Computed values

| Crystal | Space group | Theory | Result | observed |
|---|---|---|---|---|
| PtSc$_6$N$_4$ | I4/mmm | r2SCAN meta-GGA | elastic shear modulus 105 GPa; E-modulus 261 GPa | - |
| Gd$_4$MgRu | F$\bar{4}$3m | r2SCAN meta-GGA | net magnetization 5.15 μB per atom | - |
| AgTe$_2$ | P$\bar{3}$m1 | r2SCAN+rVV10 | volume 26.2 Å3/atom | - |
| rutile TiO2 | P42/mnm | r2SCAN+U | electronic contribution to the dielectric constant 6.65; frequency of the lowest-lying optical mode 109 cm⁻¹; max. Gamma-point phonon frequency (incl. LO/TO splitting) 811 cm⁻¹; largest principal refractive index 2.72; largest principal Born effective charge of Ti 7.25 e | electronic permittivity 7 (rutile) |
| Pt$_3$S$_2$ | R$\bar{3}$m | vdW-DF-cx | crystallographic density D$_x$ 10.59 g/cm3; decomposition energy (negative if stable) 546 meV atom⁻¹; total DOS at the Fermi energy 0.65 per eV per atom | - |
| NaCu2SiS2F3 | P2 | HSE06 hybrid DFT | ΔE$_f$ -1.79 eV atom⁻¹ | - |
| TlGaAl$_2$As$_4$ | I$\bar{4}$2m | r2SCAN+rVV10 | bulk modulus B$_0$ 69 GPa | - |
| Zn3BeS4 | I-42m | HSE06 hybrid DFT | calculated E$_g$ 4.01 eV | - |